an O vacancy in amorphous In-Ga-Sn-Zn oxide (In:Ga:Sn:Zn = 2:1:1:2) (24 sampled sites that can trap electrons, Fermi level at the conduction band minimum) was studied in HISS (remark: a learned potential made the glass; not checked against measurements), where its fraction of sites with stable charge state +2 equals 54 % and its fraction of sites with stable charge state 0 equals 46 %.

Within DFT-HSE06, an O vacancy in amorphous Ga-Zn oxide (Ga:Zn = 1:2) (28 sampled sites that can trap electrons, Fermi level at the conduction band minimum) (remark: a learned potential made the glass; not checked against measurements) is found to have a fraction of sites with stable charge state +2 of 21 %.

an O vacancy in amorphous In-Sn oxide (In:Sn = 5:1) (18 sampled sites that can trap electrons, Fermi level at the conduction band minimum) was studied in DFT-HSE06 (remark: a learned potential made the glass; not checked against measurements), where its fraction of sites with stable charge state +2 equals 100 %.

oxygen vacancy in amorphous In–Ga–O (In:Ga = 1:5) (31 sampled sites that can trap electrons, Fermi level at the conduction band minimum) was studied in HSE06 (relaxed in HSE06) (remark: a learned potential made the glass; not checked against measurements), where its fraction of sites with stable charge state +2 equals 55 % and its fraction of sites with stable charge state 0 equals 45 %.